Simulation summary

HgGa4Sb4Te [R3m]
functional: PET-OMat-S (machine-learned potential)
GH: 23.89 GPa
VRH Young's modulus: 59.83 GPa
C11: 73.71 GPa
C12: 22.03 GPa
C13: 21.18 GPa
C33: 87.10 GPa

intermetallic Cr2RuIr5 [I4/mmm]
functional: PET-OMat-S (machine-learned potential)
GH: 193.8 GPa
VRH Young's modulus: 476.5 GPa
maximum zone-centre phonon frequency ω_max of the modelled cell: 225.9 1/cm
polycrystalline Poisson's ratio ν (Hill average): 0.230
polycrystalline longitudinal elastic wave velocity vl: 5.619 km/s
polycrystalline shear wave velocity: 3.330 km/s

CaMgS2 [R-3m]
functional: PET-OMAD-S (machine-learned potential)
GH: 41.52 GPa
VRH Young's modulus: 103.4 GPa
C11: 118.7 GPa
C12: 39.31 GPa
C13: 42.58 GPa
C33: 121.4 GPa

intermetallic ZnZrTa [Cmme]
functional: PET-OMAD-S (machine-learned potential)
GH: 22.50 GPa
VRH Young's modulus: 63.31 GPa
polycrystalline Poisson's ratio ν (Hill average): 0.407
polycrystalline longitudinal elastic wave velocity vl: 3.685 km/s
polycrystalline shear wave velocity: 1.461 km/s
Debye temperature derived from elastic moduli: 189.0 K